Simulation summary

Calculations on rhombohedral B₄C (temp. 300 K) with r2SCAN yield a lattice thermal conductivity (a) of 170 W/(m K), a lattice thermal conductivity (b) of 170 W/(m K) and a lattice thermal conductivity (c) of 180 W/(m K). Experiment gives it a thermal conductivity of 28 W/(m K) (ceramic, 303 to 373 K) and a thermal conductivity of 29 W/(m K) (rhombohedral, 293 K). With r²SCAN+rVV10, we obtain for CmHBr₂ [P6₃/mmc] (temp. 600 K) a lattice thermal conductivity (a) of 4.8 W/(m K), a lattice thermal conductivity (b) of 4.8 W/(m K) and a lattice thermal conductivity (c) of 0.51 W/(m K).